Calculated properties

* ZnYScAl [F-43m]: rSCAN average DOS within approximately ±0.2 eV of the Fermi level 0.560 states/eV per atom, avg. Fermi velocity v$_{F}$ 3.903 10⁵ m/s
* NaBaNb$_{2}$O$_{6}$ [P4/mmm]: r2SCAN+SOC average DOS within approximately ±0.2 eV of the Fermi level 0.182 states/eV per atom
* TaNb3AsBi3 [Pmm2], +2.4% uniaxial strain along [010], other dimensions held: HSE06 average DOS within approximately ±0.2 eV of the Fermi level 0.215 states/eV per atom, strain-induced change in total energy 7.705 meV atom⁻¹, axial stress under uniaxial loading (tensile positive) 4.738 GPa
* SrAuGa$_{3}$ [I4mm], in the SrNiGa$_{3}$ lattice: HSE06 average DOS within approximately ±0.2 eV of the Fermi level 0.293 states/eV per atom